We ran PBEsol on a (1 0 1)-oriented surface of PdFeOTe in P4/nmm, #129 (film thickness 3.5 Å) (remark: doubtful: the cells may differ in a second way, such as a distortion that only some of them made, so their differences needn't come from the stated change) and found that its surface energy is 0.6 J/m².
When TaMo₂ in P4/mmm, #123 is calculated with PBEsol, the volume is 16 Å³ per atom.
We ran r2SCAN on a (0 1 0)-oriented surface of AuCuNi₃Sn₂ in Cm, #8 (film thickness 3.9 Å) and found that its surface energy is 1.1 J/m².
We ran MACE-MPA-0 (machine-learned potential) on the Ba_Mg defect in magnesium selenate in Pnma, #62 (substituted fraction x = 1/8) and found that its substitution energy is 0.3 eV.